Calculated properties

CaPtH4 (Immm), (001) surface, 10.2 Å film by r2SCAN+rVV10+SOC -> ionization potential (IP) 6.16 eV